Calculated properties

DD-PBE0 on HSE06 geometries predicts that a C–H defect pair (C_Si–H_i) in zinc-blende SiGe (an ordered alloy, charge 0, spin 1/2, about C3v symmetry, nucleus: Ge with 4 Si at 2.40 to 2.41 Å, 3.92 Å from the atom with the most spin, mean of 6 alike) (remark: the isotropic part lacks core polarization) has a ⁷³Ge Fermi contact hyperfine interaction of -3.29 MHz and a uniaxial part (A∥ − A_iso)/2 of the Ge-73 hyperfine tensor of -0.18 MHz.